AgBr$_6$KMn (P312)
functional: r²SCAN+U+rVV10
spacing between the uppermost valence band and the next one of like spin: 0.00 eV

CsGdO$_3$Zn (Cmcm)
functional: r²SCAN
spacing between the uppermost valence band and the next one of like spin: 0.00 eV

copper cobalt tin selenide (I$\bar{4}$2m)
functional: r²SCAN
spacing between the uppermost valence band and the next one of like spin: 0.15 eV

CrO$_3$V (C2)
functional: r²SCAN+U
spacing between the uppermost valence band and the next one of like spin: 0.05 eV

RbYMnTe3 (Cmcm)
functional: r²SCAN+rVV10
spacing between the uppermost valence band and the next one of like spin: 0.00 eV

KPu$_2$Se$_6$Tl$_3$ (C2/m)
functional: r²SCAN+rVV10
spacing between the uppermost valence band and the next one of like spin: 0.00 eV

EuF$_6$Fr$_3$ (R$\bar{3}$m)
functional: r²SCAN
spacing between the uppermost valence band and the next one of like spin: 0.00 eV
splitting between the highest spin-up and highest spin-down valence states: 1.69 eV

FeO$_8$P$_2$Tl (I$\bar{4}$m2)
functional: r²SCAN+U
spacing between the uppermost valence band and the next one of like spin: 0.05 eV

O$_4$SrV$_2$ (Pmmn)
functional: r²SCAN+U
spacing between the uppermost valence band and the next one of like spin: 0.05 eV

Ba$_2$Cu$_2$HgO$_6$Sr (P4/mmm)
functional: r²SCAN
spacing between the uppermost valence band and the next one of like spin: 0.00 eV

iron titanium molybdenum oxide (FeTiMoO₆) (P4₂nm, No. 102)
functional: r²SCAN+U
spacing between the uppermost valence band and the next one of like spin: 0.00 eV

BaCeClO$_2$ (P4mm)
functional: r²SCAN+U
spacing between the uppermost valence band and the next one of like spin: 2.65 eV
splitting between the highest spin-up and highest spin-down valence states: 2.78 eV